DFT results

1. ZrTiTe4 (space group C2/m), -1.2% uniaxial strain along [100]: r2SCAN+D3(BJ) electronic density of states near the Fermi level (within about 0.2 eV) 0.321 states/eV per atom, strain energy per atom 0.491 meV atom⁻¹, uniaxial stress (tension positive) -0.482 GPa
2. TiNiCuAl (space group F-43m), +0.5% biaxial strain in the (001) plane: LDA electronic density of states near the Fermi level (within about 0.2 eV) 0.520 states/eV per atom, average v_F 3.128 10⁵ m/s
3. orthorhombic As2B3InSb2 (space group Amm2): HSE12s electronic density of states near the Fermi level (within about 0.2 eV) 0.140 states/eV per atom
4. hexagonal NW2 (space group P63/mmc): TM electronic density of states near the Fermi level (within about 0.2 eV) 0.606 states/eV per atom
5. rhombohedral SnZn3 (space group R-3m): r2SCAN electronic density of states near the Fermi level (within about 0.2 eV) 0.286 states/eV per atom, average v_F 11.61 10⁵ m/s, orientationally averaged unscreened plasma frequency 9.308 eV, ab-plane unscreened plasma frequency 10.22 eV, Drude ħω_p (c-axis component) 7.153 eV, direction-averaged resistivity scaling figure of merit (ρ_0λ) 8.306 10⁻¹⁶ Ω m²
6. cubic CdCu3 (space group Pm-3m): optB88-vdW electronic density of states near the Fermi level (within about 0.2 eV) 0.290 states/eV per atom
7. hexagonal MoNb2P5Ta2 (space group P-6m2): r2SCAN electronic density of states near the Fermi level (within about 0.2 eV) 0.252 states/eV per atom
8. MgLaNi2Si2 (space group P-3m1): HSE06 electronic density of states near the Fermi level (within about 0.2 eV) 0.472 states/eV per atom
9. HfZrS2Se2 (space group C2/m), on the lattice of HfVS2Se2: rev-vdW-DF2 electronic density of states near the Fermi level (within about 0.2 eV) 0.084 states/eV per atom
10. NiAs-type IrSn: r2SCAN electronic density of states near the Fermi level (within about 0.2 eV) 0.363 states/eV per atom, average v_F 8.381 10⁵ m/s
11. orthorhombic Cs2FI3V (space group Immm): PBEsol electronic density of states near the Fermi level (within about 0.2 eV) 0.408 states/eV per atom, spin polarisation of the electronic states near the Fermi level 100 %, largest on-site spin moment 2.325 Bohr magnetons
12. RuCu3Al4 (space group P4/mmm): r2SCAN+rVV10 electronic density of states near the Fermi level (within about 0.2 eV) 0.243 states/eV per atom